spinel trinickel tetrasulfide
functional: OFR2
E_form: -0.5 eV atom⁻¹
experiment: formation enthalpy = -301.2 kJ/mol (298 K)

manganese distannide (MnSn2) (I4/mcm, No. 140)
functional: r2SCAN meta-GGA
E_form: 0.0 eV atom⁻¹
experiment: formation enthalpy = -27.4 kJ/mol (tetragonal, 298 K)